{"compound": "Ta", "space_group": "Im-3m", "system": "randomly placed Rh atoms on Ta sites, 12.0 per 100 lattice sites, atoms at rest, averaged over directions", "method": "PBEsol + Kubo-Greenwood", "residual resistivity ρ0 [μΩ-cm]": 33.2, "specific residual resistivity of the defects ρ0/c [μΩ cm per % of sites]": 2.8}
{"compound": "W", "space_group": "Im-3m, no. 229", "system": "Hf randomly substituted for W, 12.0 defects per 100 lattice sites, static lattice, directionally averaged", "method": "r2SCAN + Kubo-Greenwood on PBEsol geometries", "remark": "spin-orbit coupling, which is left out, would probably raise it", "residual resistivity ρ0 [μΩ-cm]": 18.3, "specific residual resistivity of the defects ρ0/c [μΩ cm per % of sites]": 1.5}
{"compound": "NiAl", "space_group": "Pm-3m", "system": "randomly placed Mo atoms on Ni sites, 6.1 per 100 lattice sites, or 12% of the Ni sites, atoms at rest, averaged over directions", "method": "PBEsol + Kubo-Greenwood", "residual resistivity ρ0 [μΩ-cm]": 67.2, "specific residual resistivity of the defects ρ0/c [μΩ cm per % of sites]": 11}